Computed values

a-In–Ga–Zn–O with cation ratio In:Ga:Zn = 1:1:4, Zn atom (with a share of the trapped electrons; neighbours O at 2.03, 2.03 and 2.10 Å; nearest metal Ga at 2.49 Å; 1.74 Å from the defect) at an O vacancy holding one H (charge -1; as H on metal; the missing O was bonded to 1 Ga and 2 Zn; nearest metals Ga at 1.6 Å, Zn at 1.7 Å, Zn at 2.3 Å, Zn at 3.1 Å and Zn at 3.2 Å); r2SCAN (remark: a learned potential made the glass; metals trap two of the electrons, and in HSE06 such forms are almost never as stable as charge +1); number of s electrons gained within the atom's sphere on introducing the defect: 0.07
a-In–Ga–Zn–O with cation ratio In:Ga:Zn = 2:1:2, Zn atom (with a share of the trapped electrons; neighbours O at 2.10, 2.13, 2.15 and 2.27 Å; nearest metal Ga at 2.61 Å; 1.92 Å from the defect) at an O vacancy (charge 0; the missing O was bonded to 2 Ga and 1 Zn; nearest metals Ga at 1.3 Å, Zn at 1.9 Å, Ga at 2.7 Å, Zn at 2.8 Å and In at 3.4 Å); r2SCAN (remark: a learned potential made the glass; includes a lasting rearrangement of the glass); number of s electrons gained within the atom's sphere on introducing the defect: 0.05
amorphous Ga-Zn oxide (Ga:Zn = 1:2), Ga atom (with a share of the trapped electrons; neighbours O at 1.89, 1.90 and 1.97 Å; nearest metal Zn at 2.47 Å; 3.17 Å from the defect) at interstitial H (charge -1; as a hydroxyl; nearest metals Zn at 2.5 Å, Ga at 2.5 Å, Zn at 2.6 Å, Zn at 2.7 Å and Zn at 3.0 Å); r2SCAN (remark: a learned potential made the glass; metals trap two of the electrons, and in HSE06 such forms are almost never as stable as charge +1; includes a lasting rearrangement of the glass); number of s electrons gained within the atom's sphere on introducing the defect: 0.10
a-In–Ga–Zn–O with cation ratio In:Ga:Zn = 1:2:1, In atom (with a share of the trapped electrons; neighbours O at 2.14, 2.25, 2.35, 2.54 and 2.54 Å; nearest metal Ga at 2.70 Å; 3.58 Å from the defect) at interstitial H (charge -1; as a hydroxyl; nearest metals Zn at 2.5 Å, Zn at 2.5 Å, Ga at 2.6 Å, Ga at 2.6 Å and Ga at 2.9 Å); r2SCAN (remark: a learned potential made the glass; metals trap two of the electrons, and in HSE06 such forms are almost never as stable as charge +1; includes a lasting rearrangement of the glass); number of s electrons gained within the atom's sphere on introducing the defect: 0.17